{"compound": "hydroxylated (101) face of α-cristobalite SiO2 with 4.9 OH nm⁻² present as single silanols", "system": "band of the O-H stretch of hydrogen-bonded OH bonded to Si (one mode per cell) at the reacting site after the step O-MoOCl3* + H2O → O-MoOCl2(OH)* + HCl (earlier: MoOCl4 binds at O-H and loses Cl as HCl), 1.6 nm² cell", "method": "r2SCAN+rVV10", "remark": "not checked against measurements; the product may have lower forms", "infrared intensity (per cell, field normal to the surface) [km/mol]": 260}